r2SCAN gives a vanadium substitutional on Sc in ScAl$_7$N$_8$ (space group Cm, No. 8) (ordered phase of the alloy) a local magnetic moment on the V atom in charge state -1, within its PAW sphere of 2.31 μ_B.